DFT results

- orthorhombic Tl₂In (Cmmm): r2SCAN enthalpy of formation 0.03 eV/atom
- tetragonal Hf₄RhHg(1 0 3) (P4/mmm): r2SCAN surface energy γ 1.74 J/m2
- CuCr2O4 (I41/amd): Boltzmann equation in r2SCAN+U mean relative phonon linewidth at 300 K (r2SCAN+U) 2.6 %
- Sc5SbSe4 (Immm), (105) surface: r2SCAN surface energy γ 0.45 J/m2